Calculated properties

r2SCAN+rVV10 gives the band of the Ga-N stretch of NH2 bonded to Ga (mixed with the torsion of NH2 bonded to Ga; 11 modes per cell) on GaN(0001) with 0.75 ML NH2 and 0.25 ML NH3 on the top-layer Ga atoms (1.0 nm² surface cell) (remark: the slab has an unscreened polarization field) an intensity-weighted ⟨ν̃_harm⟩ of 552 cm^-1 and a vibrational wavenumber in the harmonic approximation with hydrogen exchanged for deuterium of 483 cm^-1.
DFT-PBEsol predicts that the band of the Hf-O stretch of OH bonded to two Hf (mixed with the Hf-F stretch of F bonded to Hf and W; the higher in wavenumber of 2 such; one mode per cell) at the reacting site after the step O-H* + WF6 → O-WF5* + HF on hydroxylated monoclinic HfO2(-111) with terminal and bridging OH densities of 2.3 and 2.3 nm⁻² respectively (1.3 nm² surface cell) (remark: such values missed their lab check in r2SCAN+rVV10; other bonds also changed, which the equation doesn't show; the product may have lower forms; less sure, as it couples to atoms that were held) has a wave number (harmonic) of 510 cm^-1.
rev-vdW-DF2 predicts that the band of the O-H stretch of weakly hydrogen-bonded OH bonded to Si (the higher in wavenumber of 2 such; 2 modes per cell) at the reacting site before the step O-H* + Si(nPr)Cl3 → O-Si(nPr)Cl2* + HCl on (101) surface of α-cristobalite SiO2 with 4.9 Q³ silanols/nm² (1.6 nm² surface cell) (remark: such values missed their lab check in r2SCAN+rVV10) has an intensity-weighted ⟨ν̃_harm⟩ of 3622 cm^-1.
DFT-PBEsol gives the band of the skeletal bend at Ge bonded to three Ge and N (mixed with the motion of the slab's own bonds; torsion of CH3 bonded to N; one mode per cell) at the reacting site after the step SiMe3(NMe2) → SiMe3* + NMe2* on adsorbate-free Ge(100) with tilted dimers in a p(2×2) arrangement (1.3 nm² surface cell) (remark: the product may have lower forms) a wave number (harmonic) of 285 cm^-1.
rev-vdW-DF2 predicts that the band of the C-H stretch of CH3 bonded to Si (the higher in wavenumber of 2 such; one mode per cell) at the reacting site after the step SiMe3Cl → SiMe3* + Cl* on clean alpha-Al2O3 (0001) (1.4 nm² surface cell) (remark: such values missed their lab check in r2SCAN+rVV10; other bonds also changed, which the equation doesn't show; the product may have lower forms) has a wave number (harmonic) of 2948 cm^-1.
r2SCAN+rVV10 gives the band of the C-H stretch of CH3 bonded to two Ru (the higher in wavenumber of 2 such; one mode per cell) at the reacting site after the step AlMe3 → AlMe2* + Me* on bare Ru(0001) (1.0 nm² cell) (remark: such values missed their lab check in r2SCAN+rVV10; the product may have lower forms) a wave number (harmonic) of 2973 cm^-1, an anharmonic vibrational frequency in the Morse approximation of 2836 cm^-1 and a vibrational wavenumber in the harmonic approximation with hydrogen exchanged for deuterium of 2155 cm^-1.
r2SCAN+rVV10 predicts that the band of the skeletal bend at CH bonded to two C and Hf (mixed with the bend of CH bonded to two C and Hf; the highest in wavenumber of 3 such; 2 modes per cell) at the reacting site after the step Si-H* + Hf(MeCp)2Me(OMe) → Si-Hf(MeCp)2(OMe)* + CH4 on H-saturated Si(100)-2×1 (two H per dimer, one on each Si) (1.2 nm² surface cell) (remark: the product may have lower forms) has an intensity-weighted ⟨ν̃_harm⟩ of 864 cm^-1.
DFT (r2SCAN) gives the O-Cl pair (O_i–Cl_C) in 4H-CSi (4H polytype, charge +1, Cs symmetry, local vibrational mode: the only one, an asymmetric Si-O-Si stretch) (remark: the structure may be metastable in r2SCAN; may depend on the cell's size and k-points) a wave number within the harmonic approximation of 1087 cm^-1 and a harmonic vibrational frequency with ¹⁸O substituted for ¹⁶O at the defect O atom of 1045 cm^-1.
rev-vdW-DF2 gives the band of the N-H stretch of hydrogen-bonded NH2 bonded to Hf and Si (one mode per cell) at the reacting site after the step N-H* + HfCl4 → N-HfCl3* + HCl on β-phase Si3N4 (10-10) surface with areal densities of 4.5 NH2/nm² and 4.5 NH/nm² (1.3 nm² surface cell) (remark: such values missed their lab check in r2SCAN+rVV10; the product may have lower forms) a wave number (harmonic) of 2914 cm^-1.
rev-vdW-DF2 gives the band of the symmetric Si-H stretch of SiH2 bonded to two O (one mode per cell) at the reacting site after the step O-SiH2(NEt2)* + H2O → O-SiH2(OH)* + HNEt2 (earlier: SiH2(NEt2)2 binds at O-H and loses NEt2 as HNEt2) on amorphous InGaZnO4 with 6.9 OH per nm² (1.2 nm² cell) (remark: such values missed their lab check in r2SCAN+rVV10; one small patch, and a learned potential made the glass; the product may have lower forms) a wave number (harmonic) of 2091 cm^-1.
RPBE at r2SCAN's lattice gives Mg on Sc's site next to interstitial H in cubic Sc2O3 (space group Ia-3) (charge 0, C1 symmetry, local vibrational mode: the highest of 3, mainly a stretch of O-H) (remark: rough, as the stretch pulls hard on its neighbours) a wave number within the harmonic approximation of 2708 cm^-1.
rev-vdW-DF2 predicts that the band of the antisymmetric C-H stretch of CH3 bonded to O (2 modes per cell) at the reacting site before the step OMe* + H* → MeOH (earlier: MeOH dissociates at a bond to H) on bare Mo(110) surface (1.1 nm² surface cell) (remark: such values missed their lab check in r2SCAN+rVV10) has an intensity-weighted ⟨ν̃_harm⟩ of 3010 cm^-1.
DFT-PBEsol gives the band of the symmetric C-H stretch of CH2 bonded to C and Ir (one mode per cell) at the reacting site after the step Pt(MeCp)Me3 → C9H15Pt* + H* (Pt(MeCp)Me3 dissociates at a C-H bond of the ring's methyl) on bare Ir(111) surface (1.0 nm² surface cell) (remark: such values missed their lab check in r2SCAN+rVV10; the product may have lower forms) a wave number (harmonic) of 2991 cm^-1.
DFT (r2SCAN) gives the H-Zn pair (H_i–Zn_Ga) in GaSb (charge 0, C3v symmetry, local vibrational mode: the highest of 2, mainly a stretch of Sb-H) (remark: rough, as the stretch pulls hard on its neighbours) a wave number within the harmonic approximation of 1912 cm^-1, a harmonic wavenumber for a supercell of 64 lattice sites with single-k-point sampling of 1878 cm^-1 and a harmonic LVM frequency ω after D-for-H substitution at the defect of 1356 cm^-1.
RPBE at r2SCAN's lattice gives the Zn-Si pair (Zn_In–Si_In) in bixbyite In2O3 (charge 0, C1 symmetry, local vibrational mode: the 2nd highest of 4 found about its light atoms, mainly a stretch of O-Si) (remark: its lab check passed, but had no case like this; the structure may be metastable in r2SCAN) a wave number within the harmonic approximation of 742 cm^-1.
HSE06 at r2SCAN's lattice gives the N-N pair (N_O–N_O) in monoclinic O2Zr (charge +2, at a 3-fold site of O, C1 symmetry, local vibrational mode: the only one, mainly a stretch of N-N) (remark: its lab check passed, but had no case like this; the ground state's spin is unsure) a wave number within the harmonic approximation of 1525 cm^-1.
DFT (r2SCAN) gives the P-Ga pair (P_Ge–Ga_Si) in zinc blende GeSi (space group F-43m, no. 216) (an ordered alloy, charge 0, C3v symmetry, local vibrational mode: the 3rd highest of 4, mostly of atoms other than the defect's P, 2-fold degenerate, in a phonon gap) (remark: its lab check passed, but had no case like this) a wave number within the harmonic approximation of 270 cm^-1 and a harmonic wavenumber for a supercell of 64 lattice sites with single-k-point sampling of 271 cm^-1.